At the RPBE//r2SCAN+rVV10 level, an inhibitor layer of (dimethylamino)dimethyl(octyl)silane (bound by SiMe2(nOct)(NMe2) → SiC12H28N* + ½ H2) on bare TiN(100) (1.78 nm² cell) (remark: r2SCAN+rVV10 missed its lab check on layers' densities and losses; this layer may not form) shows a reaction energy per added molecule (from 0 to 0.6 per nm²) of 1.83 eV.
According to transition-state theory on optB88-vdW//r2SCAN+rVV10, the reaction [C2H3O2]* + RuCpEt(CO)2 → [C2H3O2]Ru(C5H5)Et(CO)* + CO (RuCpEt(CO)2 = dicarbonyl(cyclopentadienyl)(ethyl)ruthenium) at a full inhibitor layer of acetic acid (bound by AcOH + OH* → C2H3O2* + H2O; 3.4 per nm²) on amorphous SiO<sub>2</sub> with 4.1×10¹⁴ OH/cm² (supercell area 1.45 nm², p<sub>gas</sub> = 10 Pa) (remark: not checked against measurements; an unconfirmed saddle; one patch of a glass that a learned potential made; the slab has a lower form; with estimated vibrations) has a log10 of the rate constant of the reaction from the adsorbed state in s⁻¹ (250 °C) of -9.7.
According to rev-vdW-DF2//r2SCAN+rVV10, MoO2Cl2 adsorbed on a full inhibitor layer of butanethiol (bound by BuSH + F* → C4H9S* + HF; 4.2 per nm²), less one molecule per cell, on amorphous HfO<sub>2</sub> with 6.7 × 10¹⁴ F atoms/cm² (lateral cell area: 1.19 nm²) (remark: not checked against measurements; one patch of a glass that a learned potential made; the slab has a lower form) has a molecular adsorption energy (negative if bound) of -0.82 eV.
According to transition-state theory on optB88-vdW//r2SCAN+rVV10, the reaction MoCl5 → MoCl4* + Cl* at a full inhibitor layer of (dimethylamino)trimethylsilane (bound by SiMe3(NMe2) → SiC5H14N* + ½ H2; 2.2 per nm²), less one molecule per cell, on clean Ru(10-10) (supercell area 0.92 nm², p<sub>gas</sub> = 10 Pa) (remark: not checked against measurements; its electronic state is in doubt; r2SCAN+rVV10's magnetism here may be an artefact; the product can fall back, so it assumes a further step that takes 1 s; with estimated vibrations) has a log10 of the net rate per site in s⁻¹, ignoring competing reactions (250 °C) of 1.1, a log10 of the net rate per site in s⁻¹, ignoring competing reactions (400 °C) of 1.0 and a log10 of the net rate per site in s⁻¹, ignoring competing reactions (550 °C) of 0.9.